DFT results

r²SCAN+rVV10 run on Y2CoZn intermetallic in Fm-3m, No. 225, copper-on-cobalt substitution (CuCo), 1 in 8 finished: energy of substitution = -0.72 eV
r²SCAN+D3(BJ)-ATM run on Sr2CuP2O8 in C2/m, (001) surface, 6.3 Å film (remark: not the ground state; doubtful: it includes the strain energy of another functional's geometry) finished: surface energy per unit area = 0.51 J m-2
PET-OMat-S (machine-learned potential) run on BaMnRhAsP in C2221, No. 20 finished: B_0 = 54 GPa
r²SCAN+SOC run on MgHfIr2 in P4/mmm, (110) surface, 6.8 Å film (remark: doubtful: it includes the strain energy of another functional's geometry) finished: surface energy per unit area = 2.17 J m-2
DFT (PBEsol) run on Ta2NbW2Mo4 intermetallic in C2/m, No. 12, (100) slab, 6.4 Å film finished: work function φ = 4.38 eV
r²SCAN+rVV10 run on Pb3Sn2Se5 (lead tin selenide) in Immm, No. 71, (100) slab, 8.5 Å film finished: calculated VBM–CBM gap = 1.08 eV
rVV10 run on TaTe2H in R3m, No. 160, neutral hydrogen interstitial (H_i), 28-atom cell, from the pure elements finished: formation energy = 1.81 eV
r²SCAN+D3(BJ) run on Hf2Zr2VS10 (hafnium zirconium vanadium sulfide) in C2/m, No. 12, gallium-on-zirconium substitution (Ga_Zr), 1 in 4 finished: calculated largest spacing between adjacent energy levels near the Fermi level = 0.544 eV, calculated ε(lowest unoccupied) − ε(highest occupied) = 0.544 eV